First-principles data

compound; space group; system; theory; remark; result; measured
Sm3Au3Sb4; I-43d; -; r²SCAN+rVV10; -; bulk modulus K 89 GPa; -
In6Se7; P21/m; -; r²SCAN+rVV10; -; bulk modulus K 42 GPa; -
Co2Mo2W3Sc4Li2Na; #123; -; r2SCAN; -; "modulus of rigidity 37 GPa; E-modulus 92 GPa"; -
strontium indium sulfide; #66; -; r²SCAN+rVV10; -; magnetization M 0.00 Bohr magnetons per atom; -
Hf-Ti-Os compound HfTi2Os; #225; -; r2SCAN; -; "mass density 11.53 g cm⁻³; formation energy with respect to competing phases 209 meV per atom; energy of cohesion 6.19 eV atom⁻¹; DOS at the Fermi level 1.00 per eV per atom"; -
RbIrGa4Ge2 (rubidium iridium gallium germanide); #123; -; r2SCAN; -; magnetization M 0.00 Bohr magnetons per atom; -
CaNiSi (calcium nickel silicide); #62; -; r2SCAN; -; "mass density 4.15 g cm⁻³; formation energy with respect to competing phases 83 meV per atom; energy of cohesion 4.31 eV atom⁻¹; DOS at the Fermi level 0.58 per eV per atom"; -
Nb4AuC3 (niobium gold carbide); #194; -; r2SCAN; -; bulk modulus K 243 GPa; -
Fe16Ag2Ga5Te4 (iron silver gallium telluride); #123; -; r2SCAN; -; magnetization M 0.00 Bohr magnetons per atom; -
CsSrDySe3 (cesium strontium dysprosium selenide); #14; point defect As_Se; the study of a defect (r²SCAN, against HSE06's band edges, with one trapped carrier's self-interaction removed); -; defect formation energy for a midgap Fermi level, minimized over the allowed atomic chemical potentials 0.67 eV; -
La3Sc2AsS6; Cmc21; -; r²SCAN+rVV10; -; bulk modulus K 71 GPa; -
cubic perovskite PaRbO3; -; -; r2SCAN; -; "mass density 7.19 g cm⁻³; formation energy with respect to competing phases -161 meV per atom; energy of cohesion 6.49 eV atom⁻¹"; -
SmSe2S; #63; neutral point defect V_S, S-rich limit; r²SCAN+rVV10; -; formation energy E_f 3.15 eV; -
CsInS2 (cesium indium sulfide); #15; (001) surface plane; r2SCAN; -; ionisation energy 5.38 eV; -
K3BaW4O12 (potassium barium tungsten oxide); #229; -; r2SCAN; -; volume 12.4 Å³/atom; -
Sr-Hf-Zn compound Sr2Hf3Zn7; #164; -; r²SCAN+rVV10; -; theoretical electronic band gap 0.00 eV; -
Zn11Rb8GeS16; #5; point defect Li_Zn; derived from HSE06, and from the study of a defect (r²SCAN, against HSE06's band edges, with one trapped carrier's self-interaction removed); -; energy distance of the dopant acceptor level from the valence or conduction band edge, whichever is closer 1.26 eV; -
orthorhombic magnesium silicon nitride; #33; -; DD-r²SCANH; -; lowest direct band-to-band transition energy minus band gap in DD-r2SCANH 0.45 eV; -
Hf2AsN2; #164; -; r2SCAN; -; volume 15.2 Å³/atom; -
BaLaGaTaN3; Cmcm; -; r2SCAN; -; "E_surf for the lowest-energy termination of the most easily formed face 0.46 J m⁻²; WF of the most easily formed facet in its most stable termination 1.65 eV"; -
B5Se2S3(0001); #166; -; r²SCAN+rVV10; -; E_surf 0.15 J m⁻²; -
AgNiVO4 (silver nickel vanadium oxide); #91; -; r2SCAN; -; "mass density 5.90 g cm⁻³; formation energy with respect to competing phases 62 meV per atom; energy of cohesion 5.00 eV atom⁻¹"; -
Zr15C13O4; #164; -; r2SCAN; -; volume 13.1 Å³/atom; -
MgLaSiO4F; #15; -; r²SCAN+rVV10; -; theoretical electronic band gap 5.69 eV; -
HgSO3F2; P21/c; -; HSE06+D3; -; formation energy from the elements -1.38 eV atom⁻¹; -
Cd3MgSb8Si2Br16; #156; -; r²SCAN+rVV10; -; modulus of rigidity 9 GPa; -
CoAl3O6 (cobalt aluminum oxide); #8; -; r2SCAN; -; magnetization M 0.00 Bohr magnetons per atom; -
Ru2Mo14Nb4B20H; #1; treated as non-magnetic; r2SCAN; -; formation energy from the elements -0.50 eV atom⁻¹; -
ReNb3AgY11O28(12-2); #1; -; r2SCAN; may be polar; E_surf 0.91 J m⁻²; -
willemite-type zinc germanate; -; -; r2SCAN; -; "mass density 4.78 g cm⁻³; formation energy with respect to competing phases 8 meV per atom; energy of cohesion 4.34 eV atom⁻¹"; density 4.82 g/cm³ (hexagonal)
Ba2ZrNbO6; R-3; -; r2SCAN; -; "modulus of rigidity 42 GPa; E-modulus 113 GPa"; -
Ag47S24I; #10; -; r²SCANh; -; volume 21.1 Å³/atom; -